When CuBe2 [Fd-3m] is calculated with r2SCAN meta-GGA, the mean Bader charge (Cu) is -0.65 e and the mean Bader charge (Be) is 1.40 e.

When Sc6Rh2Zn [Immm] is calculated with r2SCAN meta-GGA, the energy of formation is -0.6 eV/atom.